{"formula": "WMoS4", "sg": "P-6m2", "case": "at 3 GPa", "xc": "PBE+D3(BJ)", "remark": "without LO-TO splitting", "highest Γ-point phonon frequency [cm^-1]": 474}